Calculated properties

NaMn3O6 (C2/m)
functional: r2SCAN
remark: doubtful: the run may have ended in a false, metastable or unconverged electronic or spin state
lattice constant a: 4.896 Å
lattice constant b: 8.474 Å
lattice constant c: 5.880 Å